DFT results

We ran r²SCAN+rVV10 on Ti3S2Te4 (#156) (remark: doubtful: it includes the strain energy of another functional's geometry) and found that its E_f is -1.08 eV per atom.
We ran mBEEF on CuNi2Co7 (#156) (remark: doubtful: it includes the strain energy of another functional's geometry) and found that its E_f is -0.01 eV per atom.
We ran PET-OMAD-S (machine-learned potential) on Mo3NbSSe7 (#6) (remark: doubtful: it includes the strain energy of another functional's geometry) and found that its E_f is -0.79 eV per atom.
When K3ClBr2 (#164) is calculated with DFT (PBEsol), the E_f is -1.90 eV per atom.
When PbTi4C2Se (#187) is calculated with r²SCAN+SOC (remark: doubtful: it includes the strain energy of another functional's geometry), the E_f is -0.99 eV per atom.
When Ga4Co6OsMn (#139) is calculated with BEEF-vdW (remark: doubtful: it includes the strain energy of another functional's geometry), the E_f is -0.08 eV per atom.
When C2H8IN (C2/m) is calculated with r²SCAN+D4, the E_f is -0.32 eV per atom.
When Zn3CdS3Te (#160) is calculated with N12, the E_f is -0.57 eV per atom.
We ran DFT-LDA on Co2Cu2Ru3 (#12) (remark: doubtful: it includes the strain energy of another functional's geometry) and found that its E_f is 0.25 eV per atom.
When PrRbTe2 (#166) is calculated with mBEEF (remark: doubtful: it includes the strain energy of another functional's geometry), the E_f is -1.62 eV per atom.
We ran PET-OMAD-S (machine-learned potential) on Cu2Au4Y (#139) and found that its E_f is -0.39 eV per atom.
When CdKRbO2 (#107) is calculated with HSE06 hybrid DFT, the E_f is -1.05 eV per atom.
When NbWCoCu (Pmm2) is calculated with PET-OMat-S (machine-learned potential), the E_f is 0.15 eV per atom.
When PdHf2Si2 (#127) is calculated with revTPSS (remark: doubtful: it includes the strain energy of another functional's geometry), the E_f is -0.96 eV per atom.
When SrAsP2 (#2) is calculated with r2SCAN meta-GGA, the E_f is -0.74 eV per atom.
We ran HSE06 hybrid DFT on GaAl4P2As3 (R3m) (remark: doubtful: it includes the strain energy of another functional's geometry) and found that its E_f is -0.63 eV per atom.
When NbSrPS2 (#123) is calculated with RPA@r²SCAN, the E_f is -1.14 eV per atom.
We ran DFT (PBEsol) on InAl3As2Bi2 (#156) and found that its E_f is -0.05 eV per atom.
We ran PET-OMat-S (machine-learned potential) on Al4SnC2Se (P-6m2) and found that its E_f is -0.08 eV per atom.
When IrCrCaGe2 (#119) is calculated with BLYP (remark: doubtful: it includes the strain energy of another functional's geometry), the E_f is -0.40 eV per atom.
When Ga2Al2N2PAs (#38) (Amm2 atomic arrangement with 50% mixed pairs) is calculated with HSE06 hybrid DFT (remark: doubtful: it includes the strain energy of another functional's geometry), the E_f is -0.49 eV per atom.
We ran DFT-LDA on Si4Ge3Sn (Cmm2) (remark: doubtful: it includes the strain energy of another functional's geometry) and found that its E_f is 0.07 eV per atom.
We ran r2SCAN meta-GGA on Hf3Ba4Te10 (#139) and found that its E_f is -1.39 eV per atom.
When AsS2 (P-3m1) is calculated with DFT-LDA, the E_f is -0.13 eV per atom.
We ran PET-OMat-S (machine-learned potential) on UK2Br6 (#225) and found that its E_f is -1.69 eV per atom.
We ran r2SCAN meta-GGA on Bi2Cu4CoAu5 (#8) (remark: not the ground state) and found that its E_f is 0.11 eV per atom.
We ran r2SCAN meta-GGA on RbBaCl3 (P4/mbm) and found that its E_f is -2.56 eV per atom.
When Al7Co2Mn2 (#12) is calculated with DFT (PBEsol), the E_f is -0.35 eV per atom.
When AgF2H (#166) is calculated with SevenNet-0 (machine-learned potential), the E_f is -1.30 eV per atom.
We ran SevenNet-l3i5 (machine-learned potential) on Fe4CoNi3 (Fmm2) (remark: not the ground state) and found that its E_f is -0.08 eV per atom.
When Tl2Cu2HfSe4 (C2/m) is calculated with mBEEF (remark: doubtful: it includes the strain energy of another functional's geometry), the E_f is -0.66 eV per atom.
When PbNbS3 (Pm-3m) is calculated with HSE06 hybrid DFT (remark: doubtful: it includes the strain energy of another functional's geometry), the E_f is -0.62 eV per atom.